First-principles data

Formula  Space group  System  Theory  Remark  Substitution energy E_sub [eV]
Ti2InN  P63/mmc  Fe substituting for Ti, 1 in 16  HSE06  -  2.29
Pb5Zn5Se8Te2  P1  S_Se (site 8 of 8), on 1 of 16 sublattice sites  PBEsol  doubtful: it relaxed to a cell whose proportions differ from the given one's by over 8%  -0.08